Calculated properties

Cl1 O1 Pr1 (P4/nmm), -3% biaxial strain parallel to (001) by PBE → net moment 0.67 μB/atom
MnSe (P63/mmc), at 4 GPa by revPBE (remark: not the ground state) → net moment 2.13 μB/atom
Bi1 O6 Sc2 Ti1 (R3), in the unit cell of TiBiFe₂O₆ by PBE → net moment 0.10 μB/atom
Ni3 O12 Sr1 V4 (P-1) by r2SCAN → net moment 0.10 μB/atom
As1 Cr4 Li1 O8 (I-4m2), -0.5% biaxial strain parallel to (001) by PBEsol → net moment 0.00 μB/atom
Sb2 Se3 V3 (P-62m) by AM05 → net moment 0.43 μB/atom
Fe1 O3 Tl1 (R-3c), ferromagnetically ordered by PBE → net moment 0.62 μB/atom
Ga2 Ir1 Mn1 (P4/mmm) by PBE → net moment 0.57 μB/atom